Calculated properties

trititanium aluminide in No. 194, iridium on the titanium site (Ir<sub>Ti</sub>), on 1 of 18 sublattice sites | DFT-HSE06 | calculated E<sub>LUMO</sub> − E<sub>HOMO</sub>: 0.000 eV
Sr<sub>2</sub>BiI, (11-20) film, slab thickness of about 10 Å, surface indexed in the ordered cell | BLYP | calculated minimum direct band gap: 0.988 eV
Ca4PdAg in P4/mcc, (110) surface, 10.4 Å film | HISS | density of states within about 0.2 eV of the Fermi energy: 0.519 states/eV per atom
Li2CaAg2P2 in R-3m, (10-11) surface, 7.3 Å film | DFT-r2SCAN | ionization energy: 3.46 eV
ordered Mg<sub>0.25</sub>Cd<sub>0.25</sub>Hg<sub>0.5</sub>Se in No. 121, thallium on the cadmium site (Tl<sub>Cd</sub>), on 1 of 4 sublattice sites | PET-OMat-S (machine-learned potential) | substitutional energy: 0.99 eV
h-tungsten trioxide in No. 191, titanium on the tungsten site (Ti<sub>W</sub>), doped with 16.7% titanium | N12 | net spin magnetization integrated over the cell: 0.000 μ_B | largest on-site spin moment: 0.000 μ_B
Ca<sub>5</sub>SbP<sub>2</sub> in No. 69, carbon on the phosphorus site (C<sub>P</sub>), on 1 of 8 sublattice sites | SCAN+rVV10 | density of states within about 0.4 eV of the Fermi energy: 0.269 states/eV per atom
Sc<sub>3</sub>AuAl<sub>2</sub>, (110) film, t ≈ 10 Å, outermost Al atoms replaced with Zn | DFT-HSE06 (remark: doubtful: this k-mesh is coarse for a metal) | work function φ: 3.73 eV